1. NbCo3Si4 (R3): HSE average DOS within approximately ±0.2 eV of the Fermi level 0.494 states/eV per atom
2. HfPdNi2Si4 (Pm), -1.2% uniaxial strain along [001]: GGA-PBEsol average DOS within approximately ±0.2 eV of the Fermi level 0.417 states/eV per atom, strain energy per atom 0.286 meV atom⁻¹, axial stress under uniaxial loading (tensile positive) -0.802 GPa
3. In₃B₂SbAs₄ (#44): GGA-PBEsol average DOS within approximately ±0.2 eV of the Fermi level 0.129 states/eV per atom
4. CaSrP₄ (#5): r²SCAN average DOS within approximately ±0.2 eV of the Fermi level 0.184 states/eV per atom
5. Cu₃Pd₂Ni₂Ti (#99): GGA-PBEsol average DOS within approximately ±0.2 eV of the Fermi level 0.313 states/eV per atom
6. Os₂NpSi₂ (#139): GGA-PBEsol average DOS within approximately ±0.2 eV of the Fermi level 2.094 states/eV per atom, electron spin polarization in an energy window around EF 72.66 %, Hill-averaged shear modulus GH 65.72 GPa, Young's modulus (Voigt–Reuss–Hill average) 177.2 GPa, elastic modulus C11 242.1 GPa, elastic modulus C12 185.9 GPa
7. Ru₃Ti₅ (#123), +0.8% biaxial strain in the (100) plane: r²SCAN average DOS within approximately ±0.2 eV of the Fermi level 0.691 states/eV per atom, strain energy per atom 2.405 meV atom⁻¹, average in-plane stress (σxx + σyy)/2 (tensile > 0) 3.169 GPa
8. GaZnNiRh (#216), +3.6% biaxial strain in the (110) plane: DFT-LDA average DOS within approximately ±0.2 eV of the Fermi level 0.426 states/eV per atom, average Fermi velocity 5.217 10⁵ m/s, strain energy per atom 23.93 meV atom⁻¹, average in-plane stress (σxx + σyy)/2 (tensile > 0) 8.265 GPa
9. Co₆FeHf₂ (#12), +3% biaxial strain in the (010) plane, other dimensions held: r²SCAN average DOS within approximately ±0.2 eV of the Fermi level 0.880 states/eV per atom, electron spin polarization in an energy window around EF -53.76 %, maximum site-projected spin moment 2.607 Bohr magnetons
10. Pt2NiCu3 (C2/m): r²SCAN+rVV10 average DOS within approximately ±0.2 eV of the Fermi level 0.552 states/eV per atom
11. InPt₂Ca₂ (#15), +1.5% biaxial strain in the (100) plane: r²SCAN+SOC average DOS within approximately ±0.2 eV of the Fermi level 0.343 states/eV per atom
12. AlNi₄Y₂Si₃ (#115): SCAN average DOS within approximately ±0.2 eV of the Fermi level 0.512 states/eV per atom